DFT results

We ran r2SCAN+rVV10 on the band of the Si-O stretch of OH bonded to Si (mixed with the motion of the slab's own bonds; the lower in wavenumber of 2 such; 2 modes per cell) at the reacting site after the step O-SiMe3* + SiCl4 → O-SiCl3* + SiMe3Cl (earlier: SiMe3(NMe2) binds at O-H and loses NMe2 as HNMe2) on SiO<sub>2</sub>(101) (α-cristobalite, 4.9 single silanols/nm²) (1.6 nm² cell) (remark: such values missed their lab check in r2SCAN+rVV10; the product may have lower forms) and found that its mean harmonic wavenumber weighted by IR intensity is 945 1/cm and its harmonic frequency of the deuterated isotopologue (D replacing H) is 922 1/cm.